At the RPBE-D3//r2SCAN+rVV10 level, GaMe3 adsorbed on bare monoclinic WO3(001) (coverage 0.92 per nm², reacted: split into GaC2H6 (on O) and CH3 (on O), 1 Ga-C bond opened) (remark: not checked against measurements; electrons probably enter the slab's conduction band, so it's sensitive to the cell and method; other products may be lower) shows a reactive adsorption energy from the gas (negative if exothermic) of -1.34 eV.
At the r2SCAN+rVV10 on r2SCAN geometries level, cleavage along a (001) plane doped with Sb at Si sites in MoSi2 (space group I4/mmm) (C11b structure with 2.44 Sb atoms per nm² (equivalently 1 per 4 2D primitive cells), neutral cell, separation between planes 1.33 Å apart, both cleavage faces terminated by Si) (remark: not checked against measurements) shows a change in the relaxed work of separation per Sb atom (its segregation energy from the crystal to the new surface, negative if it embrittles) of -2.93 eV, a relative change in the relaxed work of separation (from the pure crystal's) of -20.9 % and a relaxed work of separation (both faces together) of 4.33 J/m².
At the PBEsol on HSE06 geometries level, W_Hf–La_Zr in HfZrO4 (space group Pc) (polar orthorhombic phase, Hf and Zr in alternate (001) planes, charge 0, spin 1/2, about C1 symmetry, nucleus: O with 1 W at 2.09 Å, 2 Zr at 2.15 to 2.37 Å and 1 Hf at 2.22 Å, 2.09 Å from the atom with the most spin) shows an isotropic ¹⁷O hyperfine coupling a of 1.11 MHz, an axial ¹⁷O hyperfine coupling b (A∥ = a + 2b) of -4.53 MHz, a quadrupole coupling eQVzz/h of ¹⁷O of -2.00 MHz and a net spin on the atom (in its Voronoi cell) of 0.042 electrons.
At the PBEsol on HSE06 geometries level, Mg_Hf–C_O in m-HfO2 (defect charge 0, spin quantum number 1, O lattice site coordinated to 3 Hf, ⟨d⟩ = 2.08 Å, point symmetry approx. C1) (remark: such values missed their lab check; the ground state is unsure; not corrected for spin contamination; values under 150 MHz may be the supercell's) shows a zero-field splitting D (spin-spin part only) of 13982 MHz and a size of the zero-field splitting E (spin-spin part only) of 130 MHz.
According to optB88-vdW//rev-vdW-DF2, the reaction CH3N(CH3)CH2CH(O)N(CH3)CH3* → CH3N(CH3)CH(O)CHN(CH3)CH3* + H* on Co(0001) (remark: not checked against measurements) has a reaction energy (each species adsorbed separately) of 0.30 eV.
At the r2SCAN+rVV10 level, the reaction P=O + H2 → P(H)-OH of one molecule with one P=O bond in borophosphosilicate glass (BPSG) with 3 B and 2 P atoms per 14 Si atoms (Si28B6P4O75 cell) (at one 1.46 Å bond picked as typical, with the attacked P bonded to 4 O, and the double bond's O to 1 P, in the product) (remark: the glass is a bond-switching model) shows a Bader charge of the attacked P of 3.57 e, a Bader charge of the double bond's O of -1.38 e, a Bader charge of the molecule's attacking H of -0.54 e and a Bader charge of the transferred H of 0.64 e.
At the r2SCAN+rVV10 level, the band of the rock of CH3 bonded to Si (the 3rd highest in wavenumber of 3 such; one mode per cell) at the reacting site after the step Si-H* + SiMe3(NMe2) → Si-SiMe3* + HNMe2 on Si0.5Ge0.5(100)-(2×1), with one H on each dimer atom (1.2 nm² cell) (remark: not checked against measurements; one random arrangement of the alloy; the product may have lower forms) shows an infrared intensity (per cell, field normal to the surface) of 0.0 km/mol.
At the B3LYP-D4/C-PCM level, the second intermediate in the aqueous cleavage of the Ge-O bond of Ge(OH)F2-OSiH3 (a cluster model of SiGe's oxide) by HF2⁻ (3 further explicit waters, etchant at 1 mol/L, associative path; at this point: adduct) shows a Ge-O distance (bond to the leaving group) of 1.893 Å.